Computed values

low-density amorphous InGaZnO4 (5.53 g/cm³), 7 non-hydroxyl O atoms (those within 4 Å of the defect) at interstitial H (charge +1; as a hydroxyl; nearest metals In at 2.7 Å, In at 2.7 Å, Ga at 2.9 Å, In at 3.6 Å and Ga at 4.0 Å); DFT-r2SCAN (remark: not checked against measurements; a learned potential made the glass; without the cell's charged background, about 0.2 eV higher per unit of positive charge); mean O 1s ΔBE (initial state, same atoms, defective minus defect-free): 0.10 eV